Simulation summary

According to G0W0@ωB97X-D3(BJ)//ωB97X-D3(BJ), gaseous ZrCp(OH)2 (name: (cyclopentadienyl)dihydroxozirconium) (remark: not checked against measurements) has a binding energy of occupied level 19 (counted from the highest, with levels of like energy grouped) of 36.7 eV.
At the G0W0@ωB97X-D3(BJ)//ωB97X-D3(BJ) level, gaseous Ru(EtCp)2 (name: bis(ethylcyclopentadienyl)ruthenium) (remark: not checked against measurements) shows a binding energy of occupied level 19 (counted from the highest, with levels of like energy grouped) of 17.8 eV, a binding energy of occupied level 20 (counted from the highest, with levels of like energy grouped) of 20.3 eV, a binding energy of occupied level 21 (counted from the highest, with levels of like energy grouped) of 22.2 eV, a binding energy of occupied level 22 (counted from the highest, with levels of like energy grouped) of 24.5 eV and a binding energy of occupied level 23 (counted from the highest, with levels of like energy grouped) of 26.7 eV.